Relaxed structures from a DFT study of interstitial H in amorphous In-Ga-Mg oxide (In:Ga:Mg = 1:1:1)

They can include metastable forms and reference structures, such as a clean host or a free molecule. Learned potentials proposed many of the starting structures, and made any amorphous part.

A periodic cell (Ga22HIn22Mg22O88, charge -1), relaxed in r2SCAN:
155
Lattice="12.4633 0 0 0 12.4633 0 0 0 12.4633" pbc="T T T"
O 10.762 9.885 0.128
Mg 9.206 3.87 0.203
O 6.273 11.264 0.163
In 4.186 11.465 0.15
O 8.465 0.864 0.628
Ga 11.689 0.863 0.888
O 4.435 9.482 0.883
Mg 6.592 9.463 0.873
O 0.558 11.699 0.913
O 10.706 2.59 1.083
O 0.179 5.33 1.102
Mg 8.409 7.227 1.066
O 0.371 8.129 1.325
O 0.723 1.804 1.437
O 5.699 1.434 1.625
O 6.007 4.67 1.691
Mg 1.917 6.218 1.664
O 2.733 4.337 1.762
O 6.705 7.801 1.935
O 3.283 12.123 1.871
In 7.112 12.237 1.945
O 3.658 7.257 2.045
Mg 9.902 9.874 1.995
Ga 9.335 1.67 2.124
O 7.987 10.348 2.106
Ga 1.621 0.403 2.211
O 8.579 3.456 2.244
In 12.366 3.588 2.199
O 9.864 7.879 2.193
In 0.519 10.028 2.162
O 10.59 0.204 2.308
Mg 11.65 6.77 2.385
Ga 3.936 9.045 2.604
In 5.417 6.335 2.683
In 6.611 2.994 2.912
O 11.005 4.894 3.152
O 2.264 9.458 3.285
In 4.311 0.678 3.427
O 8.041 1.125 3.409
O 11.285 10.127 3.393
O 1.126 6.499 3.504
O 2.426 1.592 3.56
Mg 2.858 3.675 3.566
O 0.775 11.902 3.638
In 7.201 9.064 3.751
O 5.924 11.975 3.811
O 4.799 2.692 3.936
O 8.421 6.21 3.94
Ga 11.319 12.027 3.921
O 5.058 9.256 4.03
O 0.845 3.683 4.145
In 9.258 4.303 4.097
Ga 9.503 7.736 4.087
H 7.496 6.394 4.281
O 11.271 7.249 4.441
Ga 1.88 7.878 4.387
O 5.94 6.556 4.637
O 11.528 1.366 4.725
In 12.215 5.38 4.933
Mg 1.795 10.84 4.916
O 7.404 3.646 4.971
In 0.998 1.803 5.104
Mg 7.308 0.328 5.153
O 3.321 4.458 5.381
Mg 11.498 8.937 5.45
Mg 5.232 10.771 5.37
O 10.309 11.637 5.445
O 3.472 11.737 5.379
O 3.216 7.416 5.482
O 1.001 9.134 5.487
O 9.561 8.8 5.639
Mg 6.33 5.152 5.825
Mg 5.048 7.926 5.82
O 10.402 4.497 5.873
O 7.281 10.926 5.906
In 4.29 2.733 5.989
Ga 9.049 10.47 6.076
Mg 10.382 0.99 6.24
O 5.755 1.183 6.386
O 2.485 1.81 6.601
O 8.497 1.033 6.671
O 0.682 5.805 6.785
O 1.008 11.909 6.79
In 2.893 5.834 6.851
In 7.39 2.744 6.992
O 7.778 5.739 7.002
O 5.192 9.549 6.951
Ga 2.785 12.434 6.967
O 5.549 3.934 7.156
Ga 9.443 5.071 7.324
O 11.687 8.886 7.46
In 1.236 8.899 7.565
O 5.221 6.874 7.695
Mg 6.822 10.203 7.868
O 9.166 10.573 7.955
O 11.015 0.972 8.068
Ga 5.692 0.656 8.195
O 2.589 7.466 8.185
O 8.941 3.532 8.264
O 4.01 12.355 8.339
Ga 12.246 5.449 8.352
Ga 0.033 12.387 8.383
Mg 8.868 0.077 8.549
O 10.482 6.015 8.493
Ga 6.724 6.175 8.457
Mg 4.3 8.755 8.559
O 2.493 10.115 8.618
O 12.266 3.61 8.686
Ga 10.677 9.736 8.696
O 2.993 4.774 8.818
O 6.916 11.945 8.772
O 6.329 2.184 9.018
Mg 10.572 2.653 9.219
In 4.816 3.742 9.259
O 1.342 0.788 9.394
In 1.605 2.962 9.396
O 11.811 11.033 9.433
O 7.845 7.184 9.537
O 3.485 2.212 9.667
O 6.522 4.834 9.764
O 6.083 9.525 9.755
Mg 7.856 3.108 9.92
O 0.467 6.146 9.919
Ga 3.182 0.396 9.961
O 9.065 1.51 10.02
In 2.498 6.506 10.051
O 10.128 8.701 10.11
Ga 2.248 9.788 10.404
In 9.622 6.409 10.452
O 3.431 8.395 10.623
Mg 6.595 11.345 10.632
Ga 6.765 8.116 10.694
O 10.333 4.202 10.919
O 8.639 11.34 10.853
O 4.915 0.384 11.055
O 2.701 11.438 11.132
O 0.668 9.406 11.228
O 1.454 3.686 11.391
Ga 9.34 9.746 11.381
Ga 9.322 0.487 11.507
Mg 12.227 11.189 11.451
In 12.2 4.984 11.57
O 11.144 0.353 11.699
O 4.59 3.79 11.676
O 5.668 7.036 11.687
O 7.397 3.182 11.836
O 11.042 6.836 11.919
In 6.403 5.102 12.035
In 5.712 2.002 12.094
O 2.764 6.122 12.099
O 7.956 8.708 12.061
Ga 11.942 8.375 12.164
O 8.435 5.744 12.279
Ga 2.913 4.249 12.419
Mg 3.989 7.703 12.419

A periodic cell (Ga22HIn22Mg22O88, charge -1), relaxed in HSE06:
155
Lattice="12.4633 0 0 0 12.4633 0 0 0 12.4633" pbc="T T T"
O 10.75 9.883 0.109
Mg 9.21 3.894 0.175
O 6.26 11.265 0.157
In 4.193 11.475 0.155
O 8.47 0.872 0.616
Ga 11.689 0.907 0.874
O 4.417 9.486 0.888
Mg 6.577 9.468 0.871
O 0.564 11.709 0.919
O 10.704 2.638 1.03
O 0.176 5.348 1.093
Mg 8.403 7.233 1.064
O 0.354 8.149 1.343
O 0.723 1.814 1.445
O 5.706 1.445 1.616
O 6.022 4.685 1.702
Mg 1.915 6.217 1.674
O 2.735 4.353 1.764
O 6.708 7.81 1.936
O 3.291 12.145 1.857
In 7.121 12.25 1.928
O 3.668 7.251 2.049
Mg 9.873 9.849 1.959
Ga 9.325 1.71 2.096
O 7.971 10.363 2.08
Ga 1.619 0.398 2.206
O 8.582 3.479 2.241
In 12.359 3.603 2.158
O 9.864 7.867 2.198
In 0.5 10.044 2.167
O 10.615 0.329 2.317
Mg 11.65 6.773 2.404
Ga 3.923 9.039 2.605
In 5.433 6.348 2.682
In 6.62 2.999 2.912
O 11.003 4.876 3.141
O 2.246 9.437 3.295
O 11.241 10.208 3.282
In 4.339 0.699 3.383
O 8.01 1.158 3.376
O 2.453 1.586 3.54
O 1.105 6.499 3.507
Mg 2.857 3.674 3.554
O 0.777 11.9 3.638
In 7.212 9.082 3.733
O 5.926 11.979 3.804
O 4.806 2.705 3.928
Ga 11.292 12.037 3.895
O 8.431 6.248 3.991
O 5.075 9.249 4.007
O 0.835 3.665 4.097
In 9.244 4.344 4.081
Ga 9.503 7.794 4.102
H 7.505 6.427 4.305
Ga 1.867 7.866 4.394
O 11.243 7.188 4.465
O 5.925 6.543 4.639
O 11.585 1.317 4.798
In 12.206 5.32 4.91
Mg 1.761 10.809 4.911
O 7.413 3.656 4.961
Mg 7.355 0.295 5.141
In 1.029 1.812 5.062
O 10.091 11.741 5.285
O 3.251 4.41 5.407
Mg 5.22 10.76 5.351
O 3.447 11.675 5.381
O 3.212 7.382 5.464
O 0.969 9.094 5.517
Mg 11.531 8.606 5.738
O 9.63 8.797 5.707
Mg 6.346 5.148 5.818
Mg 5.034 7.907 5.828
O 10.383 4.476 5.855
O 7.277 10.898 5.934
In 4.279 2.717 5.973
Ga 9.063 10.464 6.067
Mg 10.362 0.981 6.238
O 5.752 1.183 6.367
O 2.486 1.747 6.552
O 8.481 1.05 6.691
O 0.645 5.769 6.76
In 2.835 5.827 6.84
O 5.159 9.541 6.936
O 1.042 11.767 6.891
In 7.374 2.746 6.972
O 7.775 5.73 7.01
Ga 2.794 12.388 6.96
O 5.535 3.927 7.125
Ga 9.438 5.054 7.312
O 11.791 8.786 7.648
In 1.324 9.026 7.588
O 5.241 6.9 7.723
Mg 6.764 10.207 7.848
O 9.275 10.631 7.929
O 11.035 0.963 8.052
Ga 5.705 0.654 8.169
O 8.927 3.524 8.249
O 2.571 7.47 8.168
O 4.015 12.393 8.336
Ga 12.241 5.438 8.35
Ga 0.05 12.396 8.415
Mg 8.858 0.081 8.537
O 10.478 5.996 8.477
Ga 6.728 6.171 8.463
Mg 4.315 8.727 8.563
O 12.273 3.6 8.693
Ga 10.715 9.755 8.735
O 2.604 10.112 8.686
O 2.994 4.786 8.812
O 6.912 11.934 8.765
O 6.324 2.188 8.985
Mg 10.566 2.646 9.181
In 4.808 3.744 9.227
O 1.353 0.808 9.413
In 1.595 2.971 9.443
O 11.844 11.045 9.471
O 7.846 7.153 9.562
O 3.478 2.239 9.68
O 6.095 9.511 9.748
O 6.494 4.825 9.755
Mg 7.843 3.097 9.902
O 0.485 6.11 9.909
Ga 3.198 0.413 9.962
O 9.074 1.513 10.009
In 2.497 6.514 10.035
O 10.081 8.716 10.097
In 9.634 6.41 10.442
Ga 2.283 9.787 10.456
O 3.433 8.369 10.64
Mg 6.597 11.339 10.626
Ga 6.772 8.108 10.699
O 10.337 4.248 10.91
O 8.63 11.351 10.861
O 4.917 0.41 11.067
O 2.728 11.452 11.143
O 0.689 9.418 11.255
O 1.443 3.691 11.419
Ga 9.324 9.753 11.376
Ga 9.326 0.494 11.497
Mg 12.231 11.192 11.48
In 12.201 5.003 11.567
O 11.143 0.352 11.706
O 4.59 3.799 11.699
O 5.682 7.032 11.702
O 7.388 3.184 11.818
O 11.062 6.858 11.877
In 6.408 5.1 12.034
In 5.697 2.025 12.096
O 2.759 6.125 12.087
O 7.945 8.72 12.065
Ga 11.948 8.389 12.18
O 8.431 5.754 12.28
Ga 2.914 4.266 12.423
Mg 3.997 7.686 12.425

A periodic cell (Ga22HIn22Mg22O88, charge -1), relaxed in r2SCAN:
155
Lattice="12.4633 0 0 0 12.4633 0 0 0 12.4633" pbc="T T T"
O 10.718 9.847 0.138
Mg 9.187 3.829 0.163
O 6.336 11.22 0.227
In 4.233 11.406 0.151
O 8.482 0.8 0.616
Ga 11.702 0.859 0.84
O 0.571 11.691 0.844
O 4.489 9.452 0.932
O 0.214 5.34 1.044
Mg 6.612 9.409 0.984
O 10.717 2.579 1.071
Mg 8.328 7.125 1.145
O 0.382 8.136 1.284
O 0.74 1.799 1.362
O 6.005 4.707 1.549
O 5.745 1.462 1.643
Mg 1.989 6.181 1.641
O 2.666 4.257 1.717
O 3.305 12.178 1.806
O 3.708 7.203 2.011
Mg 9.913 9.763 2.043
In 7.127 12.217 1.978
Ga 9.346 1.622 2.102
In 12.415 3.59 2.135
In 0.606 10.033 2.098
Ga 1.638 0.418 2.159
O 8.576 3.396 2.208
O 6.77 7.833 2.216
O 9.885 7.754 2.184
O 10.637 0.182 2.272
Mg 11.747 6.726 2.285
O 8.004 10.29 2.315
Ga 4.001 8.934 2.644
In 6.56 3.134 2.849
In 5.396 6.168 2.963
O 11.057 4.938 3.113
O 2.311 9.424 3.272
O 11.363 10.1 3.332
In 4.306 0.741 3.376
O 8.134 1.019 3.414
O 2.401 1.596 3.533
Mg 2.841 3.679 3.549
O 1.138 6.5 3.47
O 0.817 11.868 3.566
O 5.87 11.996 3.787
O 4.777 2.738 3.911
In 7.166 9.131 3.918
Ga 11.38 12.015 3.866
In 9.35 4.199 4.031
O 8.406 6.051 4.028
Ga 9.636 7.341 3.997
O 0.801 3.643 4.106
O 5.044 9.259 4.121
Ga 1.888 7.871 4.386
O 11.339 7.265 4.577
O 11.544 1.302 4.717
O 7.477 3.612 4.921
In 12.267 5.356 4.927
O 9.191 8.953 4.887
Mg 1.806 10.835 4.896
Mg 7.259 0.344 5.088
In 1.017 1.8 5.121
Mg 11.433 9.134 5.213
Mg 6.945 5.58 5.28
O 3.109 4.419 5.399
Mg 5.149 10.835 5.382
O 3.432 11.779 5.361
O 3.25 7.391 5.466
O 6.789 7.674 5.501
O 0.981 9.137 5.457
O 10.48 11.464 5.473
O 7.27 10.797 5.62
O 10.447 4.46 5.851
In 4.326 2.866 5.968
Ga 9.034 10.479 5.972
H 7.522 7.649 6.13
Mg 4.956 8.064 6.06
Mg 10.375 0.909 6.202
O 5.734 1.195 6.342
O 8.47 0.969 6.609
O 2.522 1.852 6.603
O 0.981 11.991 6.728
O 0.664 5.837 6.791
In 7.346 2.778 6.908
In 2.873 5.829 6.858
Ga 2.771 0.016 6.95
O 7.834 5.77 7.024
O 5.571 4.046 7.139
O 5.105 9.726 7.064
Ga 9.476 5.013 7.31
O 11.489 8.96 7.266
In 1.064 8.822 7.535
O 9.012 10.443 7.831
O 5.158 7.024 7.902
O 10.969 0.923 8.04
Mg 6.802 10.161 7.954
Ga 5.669 0.638 8.145
O 8.928 3.476 8.209
O 2.514 7.484 8.166
Ga 12.245 5.411 8.345
O 3.993 12.323 8.325
Ga 0.011 12.352 8.345
Ga 6.658 6.129 8.419
Mg 8.833 0.085 8.499
O 10.481 5.981 8.49
Ga 10.576 9.714 8.643
O 2.282 10.101 8.598
O 12.259 3.569 8.651
Mg 4.252 8.811 8.664
O 6.906 11.94 8.74
O 2.98 4.753 8.802
O 6.311 2.166 8.949
Mg 10.557 2.614 9.194
In 4.801 3.704 9.213
O 1.318 0.73 9.384
In 1.597 2.912 9.368
O 11.71 11.006 9.368
O 7.801 7.152 9.53
O 3.472 2.164 9.671
O 6.508 4.802 9.744
O 6.092 9.55 9.821
Mg 7.829 3.068 9.868
O 0.475 6.131 9.893
Ga 3.182 0.352 9.955
O 9.042 1.476 9.986
In 2.51 6.494 10.027
O 10.059 8.693 10.07
In 9.577 6.373 10.444
Ga 2.184 9.775 10.389
O 3.402 8.406 10.628
Ga 6.769 8.106 10.712
Mg 6.596 11.369 10.652
O 8.638 11.304 10.815
O 10.328 4.168 10.888
O 4.968 0.338 11.064
O 2.757 11.388 11.116
O 0.6 9.414 11.194
O 1.432 3.662 11.349
Ga 9.304 9.706 11.393
Mg 12.161 11.174 11.409
Ga 9.307 0.46 11.475
In 12.192 4.969 11.525
O 4.568 3.742 11.623
O 11.132 0.353 11.656
O 5.702 7.054 11.744
O 7.405 3.138 11.783
O 11.042 6.82 11.865
In 6.39 5.081 11.977
In 5.709 1.995 12.105
O 2.793 6.087 12.065
Ga 11.916 8.361 12.147
O 7.948 8.672 12.13
O 8.435 5.718 12.266
Ga 2.903 4.207 12.375
Mg 4.008 7.672 12.443

A periodic cell (Ga22HIn22Mg22O88, charge -1), relaxed in HSE06:
155
Lattice="12.4633 0 0 0 12.4633 0 0 0 12.4633" pbc="T T T"
O 10.708 9.845 0.139
In 4.244 11.409 0.148
Mg 9.183 3.833 0.16
O 6.333 11.229 0.244
O 8.494 0.796 0.621
Ga 11.697 0.864 0.852
O 4.484 9.454 0.918
O 0.572 11.69 0.855
O 0.213 5.34 1.049
Mg 6.617 9.418 0.988
O 10.71 2.587 1.077
Mg 8.32 7.131 1.143
O 0.364 8.153 1.29
O 0.725 1.803 1.384
O 6.029 4.727 1.537
O 5.772 1.489 1.641
Mg 1.993 6.174 1.647
O 2.69 4.275 1.717
O 3.314 12.224 1.768
O 3.711 7.204 2.001
In 7.138 12.22 1.984
Ga 9.341 1.621 2.105
In 12.392 3.597 2.127
Mg 9.909 9.752 2.052
In 0.597 10.037 2.103
Ga 1.64 0.421 2.156
O 8.576 3.39 2.225
O 9.883 7.747 2.182
O 6.772 7.843 2.214
O 10.656 0.211 2.298
Mg 11.755 6.73 2.289
O 8.003 10.291 2.32
Ga 4.003 8.932 2.627
In 6.557 3.17 2.844
In 5.399 6.172 2.955
O 11.048 4.944 3.115
In 4.33 0.781 3.316
O 2.31 9.413 3.256
O 11.365 10.105 3.333
O 8.146 1 3.413
O 2.418 1.595 3.524
Mg 2.839 3.691 3.541
O 1.135 6.506 3.472
O 0.83 11.859 3.56
O 5.853 12.017 3.772
O 4.783 2.752 3.901
In 7.158 9.131 3.915
Ga 11.395 12.017 3.879
In 9.335 4.221 4.029
O 8.409 6.065 4.038
Ga 9.639 7.35 3.994
O 0.789 3.651 4.079
O 5.045 9.27 4.097
Ga 1.903 7.866 4.384
O 11.337 7.267 4.584
O 11.589 1.279 4.765
O 7.476 3.619 4.919
In 12.246 5.353 4.916
O 9.18 8.952 4.878
Mg 1.826 10.816 4.866
Mg 7.256 0.344 5.078
In 1.04 1.834 5.099
Mg 11.447 9.131 5.22
Mg 6.941 5.588 5.275
O 3.088 4.391 5.404
Mg 5.149 10.831 5.368
O 3.426 11.738 5.379
O 3.257 7.365 5.463
O 6.777 7.678 5.497
O 0.998 9.132 5.452
O 10.468 11.463 5.463
O 7.271 10.801 5.585
O 10.423 4.469 5.841
In 4.32 2.852 5.95
Ga 9.025 10.479 5.959
H 7.504 7.655 6.126
Mg 4.952 8.051 6.085
Mg 10.38 0.89 6.212
O 5.738 1.195 6.335
O 8.47 0.974 6.603
O 2.526 1.819 6.564
O 0.641 5.753 6.779
In 2.819 5.809 6.842
O 0.99 11.93 6.796
In 7.336 2.773 6.895
Ga 2.766 12.454 6.946
O 7.819 5.774 7.029
O 5.554 4.013 7.13
O 5.116 9.725 7.063
Ga 9.459 5.011 7.306
O 11.518 8.984 7.274
In 1.089 8.888 7.531
O 9.012 10.443 7.816
O 5.173 7.049 7.931
O 10.964 0.913 8.047
Mg 6.795 10.159 7.974
Ga 5.671 0.634 8.133
O 2.466 7.466 8.14
O 8.91 3.472 8.198
Ga 12.235 5.378 8.349
O 3.989 12.349 8.324
Ga 6.66 6.135 8.433
Ga 0.012 12.358 8.37
Mg 8.822 0.096 8.489
O 10.476 5.951 8.495
Ga 10.577 9.725 8.639
O 2.339 10.074 8.625
O 12.259 3.542 8.677
Mg 4.247 8.813 8.664
O 6.904 11.939 8.74
O 2.984 4.757 8.797
O 6.303 2.161 8.936
Mg 10.544 2.606 9.178
In 4.793 3.696 9.191
O 1.313 0.735 9.419
In 1.582 2.906 9.422
O 11.707 11.008 9.383
O 7.809 7.127 9.559
O 3.461 2.176 9.682
O 6.482 4.794 9.736
O 6.107 9.552 9.835
Mg 7.812 3.057 9.856
O 0.485 6.091 9.886
Ga 3.187 0.359 9.956
O 9.042 1.476 9.988
In 2.506 6.491 10.006
O 10.043 8.709 10.059
Ga 2.2 9.769 10.412
In 9.586 6.358 10.453
O 3.398 8.383 10.621
Ga 6.776 8.104 10.719
Mg 6.602 11.375 10.66
O 8.633 11.31 10.831
O 10.337 4.191 10.907
O 4.978 0.353 11.08
O 2.789 11.383 11.113
O 0.608 9.427 11.208
O 1.428 3.662 11.379
Ga 9.301 9.709 11.39
Mg 12.153 11.175 11.419
Ga 9.309 0.462 11.476
In 12.198 4.979 11.531
O 4.571 3.739 11.636
O 11.129 0.35 11.675
O 5.71 7.046 11.742
O 7.402 3.139 11.772
O 11.062 6.834 11.835
In 6.397 5.08 11.965
O 2.789 6.087 12.046
In 5.706 2.008 12.108
O 7.946 8.681 12.132
Ga 11.914 8.376 12.153
O 8.437 5.721 12.27
Ga 2.912 4.22 12.376
Mg 4.015 7.658 12.433
